Li2RbPSe3S in Cm by TASK -> hole effective mass (harmonic mean over directions) 1.341 m_e
Na₃H₂F in Immm, orthorhombic by LDA (VWN) -> hole effective mass (harmonic mean over directions) 1.539 m_e
KBrF2 in P63/mmc by BEEF-vdW -> hole effective mass (harmonic mean over directions) 2.615 m_e, single-crystal elastic constant C11 22.84 GPa, single-crystal elastic constant C12 11.67 GPa, single-crystal elastic constant C13 15.35 GPa, single-crystal elastic constant C33 33.85 GPa
Lu₂NbBiO₈ in C2, monoclinic by DFT (r2SCAN) -> hole effective mass (harmonic mean over directions) 2.149 m_e
Sr2AlBiO6 in I4/m by DFT (r2SCAN) (remark: doubtful) -> hole effective mass (harmonic mean over directions) 1.276 m_e
Ag₃As₁₁ in Cm, monoclinic by DFT (r2SCAN) -> hole effective mass (harmonic mean over directions) 0.419 m_e
InAl₃P₂Sb₂ in P-4m2, tetragonal by AM05 -> hole effective mass (harmonic mean over directions) 0.203 m_e
CaBiO3 in R3 by MGGAC -> hole effective mass (harmonic mean over directions) 2.100 m_e
Sr₂AuP in Fm-3m, cubic by DFT-PBEsol -> hole effective mass (harmonic mean over directions) 0.151 m_e, G_Hill 30.66 GPa, Young's modulus E in the Hill approximation 76.64 GPa, single-crystal elastic constant C11 108.9 GPa, single-crystal elastic constant C12 22.13 GPa
Ag₃SbS₂Se₂ in C2, monoclinic by DFT (r2SCAN) (remark: doubtful: the gap is so narrow that the bands may be inverted) -> hole effective mass (harmonic mean over directions) 0.490 m_e
BaSiS₃ in C2/m, monoclinic by DFT (r2SCAN) -> hole effective mass (harmonic mean over directions) 1.654 m_e
AlIn₃Ge₂S₂ in C2, monoclinic by DFT-PBEsol -> hole effective mass (harmonic mean over directions) 0.542 m_e
MgCd₂F₆ in P-31m, trigonal by DFT-PBEsol -> hole effective mass (harmonic mean over directions) 1.843 m_e, G_Hill 30.91 GPa, Young's modulus E in the Hill approximation 82.72 GPa, single-crystal elastic constant C11 139.2 GPa, single-crystal elastic constant C12 77.19 GPa
BaCa₃CdTe₅ in Cm, monoclinic by BEEF-vdW -> hole effective mass (harmonic mean over directions) 0.417 m_e
Sr₂MnHgO₂Se₂ in Cm, monoclinic by DFT (r2SCAN) (remark: doubtful) -> hole effective mass (harmonic mean over directions) 3.587 m_e
Al₂CS in P-4m2, tetragonal by DFT (r2SCAN) -> hole effective mass (harmonic mean over directions) 0.489 m_e
LaYAg₂Te₄ in P2₁, monoclinic by r2SCAN+D3(BJ) -> hole effective mass (harmonic mean over directions) 0.467 m_e
Rb₄PdPtH₄ in Cmmm, orthorhombic by mBEEF -> hole effective mass (harmonic mean over directions) 0.809 m_e
CsKP₂O₄ in C2, monoclinic by DFT (r2SCAN) (remark: doubtful) -> hole effective mass (harmonic mean over directions) 3.889 m_e
ordered Cd₀.₈Mg₀.₂Te in R3m, rhombohedral by DFT-PBEsol -> hole effective mass (harmonic mean over directions) 0.194 m_e, G_Hill 13.58 GPa, Young's modulus E in the Hill approximation 36.62 GPa, single-crystal elastic constant C11 62.41 GPa, single-crystal elastic constant C12 31.34 GPa
NaTlSSe in I2₁2₁2₁, orthorhombic by TASK -> hole effective mass (harmonic mean over directions) 0.793 m_e
B₄P₂AsSb in Pmm2, orthorhombic by GFN1-xTB (tight binding) -> hole effective mass (harmonic mean over directions) 0.213 m_e, G_Hill 115.9 GPa, Young's modulus E in the Hill approximation 275.3 GPa, ν_H 0.188, calculated Vickers hardness (empirical relation) 17.49 GPa
BeGePAs in I2₁2₁2₁, orthorhombic by LMBJ -> hole effective mass (harmonic mean over directions) 0.284 m_e
KSc2NbO6 in C2/m by DFT-PBEsol (remark: doubtful) -> hole effective mass (harmonic mean over directions) 2.374 m_e
Be₂HgZnTe₄ in P3m1, trigonal by r2SCAN+D3(BJ) -> hole effective mass (harmonic mean over directions) 0.317 m_e
InAlO₃ in R-3, rhombohedral by WC -> hole effective mass (harmonic mean over directions) 2.052 m_e
Cu₂Al₂TeSeS₂ in P1, triclinic by DFT (LDA) -> hole effective mass (harmonic mean over directions) 0.366 m_e, enthalpy of mixing ΔH_mix from the C2 end members Cu₂Al₂SeS₃ and Cu₂Al₂Te₃Se 22.98 meV atom⁻¹
AuRhO2 in P63/mmc by PBEsol+SOC (remark: doubtful: the gap is so narrow that the bands may be inverted) -> hole effective mass (harmonic mean over directions) 3.511 m_e
YBi₃S₄Se₂ in Pm, monoclinic by GLLB-SC -> hole effective mass (harmonic mean over directions) 0.582 m_e
MgGeO₃ in R32, rhombohedral by mBJ (remark: doubtful) -> hole effective mass (harmonic mean over directions) 3.735 m_e
Au₃TaSeTe₃ in R3m, rhombohedral by vdW-DF3-opt1 -> hole effective mass (harmonic mean over directions) 0.284 m_e
ordered Mg₀.₂₅Hg₀.₇₅S in P-43m, cubic by TM -> hole effective mass (harmonic mean over directions) 0.231 m_e